Computed values

We ran HSE06 on V_O with added H near the a-Al2O3/a-SiO2 interface (z = 1.2 Å into amorphous Al2O3, with z = 0 at interface 1) (remark: one site in one model; a metastable level; the glass itself may hold the carrier; this method missed its lab check) and found that its trap energy E_T − E_V for the +1/0 transition, with respect to the a-Al2O3 valence band is 5.03 eV.